Task: estimate the r²SCAN+rVV10 result for the (001) surface of β-ReCl4 [P2/c] (ending in Cl over Cl and Cl).
Answer: outer atoms move out from slab middle (Cl) -0.01 Å

Task: estimate the r²SCAN+rVV10 result for the (101) face of C10H8Cl2N2OPb [C2, no. 5] (outermost layer H, subsurface H and HCl).
Answer: outer atoms move out from slab middle (H) 0.03 Å

Q: What does DFT (r2SCAN) give for the (100) face of Nd2Ta2O7Cl2 [C2/m, no. 12] (outermost layer Cl (out of OCl), subsurface Nd, O (out of OCl) and O)?
A: The outer atoms move out from slab middle (Cl) is -0.14 Å.

Task: estimate the r²SCAN+rVV10 result for the (1110) surface of MgHg4S5 [I-4m2] (ending in MgHg4S5 over MgHg4S5).
Answer: outer atoms move out from slab middle (S) 0.17 Å and outer atoms move out from slab middle (Mg) -0.47 Å

Q: What does DFT (r2SCAN) give for the (101) surface of YbPd2Si2 [I4/mmm] (ending in half a plane of Yb over Pd)?
A: The outer atoms move out from slab middle (Yb) is -0.26 Å.

Task: estimate the DFT (r2SCAN) result for the (100) face of NdNi2Sn2 [P4/nmm, no. 129] (outermost layer NdNi2Sn2, subsurface NdNi2Sn2).
Answer: outer atoms move out from slab middle (Nd) -0.22 Å

Task: estimate the DFT (r2SCAN) result for the (100) face of SrRh5As2 [Immm, no. 71] (outermost layer SrRh5As2, subsurface SrRh5As2).
Answer: outer atoms move out from slab middle (As) 0.03 Å, outer atoms move out from slab middle (Sr) 0.11 Å and outer atoms move out from slab middle (Rh) -0.15 Å

Q: What does DFT (r2SCAN) give for the (100) face of Lu2Si2O7 [P43212, no. 96] (outermost layer O (out of LuSiO2), subsurface a half layer of O, a half layer of O and LuSiO)?
A: The outer atoms move out from slab middle (O) is 0.02 Å.

Q: What does r²SCAN+rVV10 give for the (010) face of NdSBr [P21/c, no. 14] (outermost layer S, subsurface Br)?
A: The outer atoms move out from slab middle (S) is -0.21 Å.

Task: estimate the DFT (r2SCAN) result for the (100) face of RbF·H2O [Pnma, no. 62] (outermost layer O, subsurface 2 H).
Answer: outer atoms move out from slab middle (O) -0.37 Å

Q: What does r²SCAN+rVV10 give for the (101) face of La2BiN [P4/nmm, no. 129] (outermost layer Bi, subsurface La)?
A: The outer atoms move out from slab middle (Bi) is -0.07 Å.

Task: estimate the DFT (r2SCAN) result for the (10-11) face of Mn2Fe(CN)6 [P-31m, no. 162] (outermost layer a half layer of N, subsurface C, a half layer of N and MnC).
Answer: outer atoms move out from slab middle (N) -0.08 Å

Q: What does DFT (r2SCAN) give for the (100) face of NdIrSi [P213, no. 198] (outermost layer Ir, subsurface Nd)?
A: The outer atoms move out from slab middle (Ir) is -0.07 Å.

Task: estimate the DFT (r2SCAN) result for the (001) face of Pd4Si [Cmmm, no. 65] (outermost layer a half layer of Pd, subsurface Pd2Si).
Answer: outer atoms move out from slab middle (Pd) -0.17 Å

Q: What does DFT (r2SCAN) give for the (010) face of LiSr2Fe2N3 [C2/c, no. 15] (outermost layer 2 Sr, subsurface N)?
A: The outer atoms move out from slab middle (Sr) is -0.14 Å.

Task: estimate the DFT (r2SCAN) result for the (010) face of LiMgInMo3O12 [P-1, no. 2] (outermost layer O, subsurface 2 O and Mo).
Answer: outer atoms move out from slab middle (O) 0.78 Å